Computed values

| Compound | Space group | Method | Density of states within about 0.4 eV of the Fermi level [states/eV per atom] |
|---|---|---|---|
| Ru2CoNiAl4 | P4/mmm | r2SCAN | 0.255 |